## ScIn₂AlN₄ in R3̄m, +2.4% isotropic strain within the (0001) plane
PBEsol on HSE06 bands + spin-orbit coupling results
electron mobility at 300 K (mean over directions): 807.8 cm²/(V s)
electron mobility at 300 K (in the strained plane, on average): 782.7 cm²/(V s)
electron mobility at 300 K (normal to the strained plane): 858.1 cm²/(V s)
hole mobility at 300 K (mean over directions): 44.56 cm²/(V s)
hole mobility at 300 K (in the strained plane, on average): 25.99 cm²/(V s)
hole mobility at 300 K (normal to the strained plane): 81.70 cm²/(V s)

## BaSrGe in F-43m
PBEsol on HSE06 bands + spin-orbit coupling results
electron mobility at 300 K (mean over directions): 17.64 cm²/(V s)
hole mobility at 300 K (mean over directions): 15.98 cm²/(V s)